{"compound": "Ga3Al5N8", "space_group": "P1, #1", "system": "P1 order with 58% unlike pairs", "method": "SevenNet-0+D3(BJ) (machine-learned potential)", "energy relative to the Pm order with 50% unlike pairs [meV/atom]": -3.919}